Calculated properties

According to r2SCAN+SOC, hexagonal niobium mononitride (P63mc, no. 186) has a density of states within about 0.2 eV of the Fermi energy of 0.263 states/eV per atom and a Fermi-surface average of vF of 3.290 10⁵ m/s. At the MACE-MPA-0 (machine-learned potential) level, YIn3N4 (R-3m) (on the lattice of YSc3N4) shows a lowest zone-centre optic mode frequency (negative when imaginary) of 89.74 cm^-1. At the PET-OMat-S (machine-learned potential) level, a 2D slab of ordered W0.5Mo0.5S2 (+4% biaxial strain in its plane) shows a lowest zone-centre optic mode frequency (negative when imaginary) of 133.6 cm^-1. At the PBE+D3(BJ) level, orthorhombic NbW2VS8 (Pmm2, no. 25) (-1.5% biaxial strain in the (010) plane) shows a longest V bond length in the first coordination shell of 2.366 angstrom and a lattice strain Δd/d0 of the (010) planes of 0.388 %.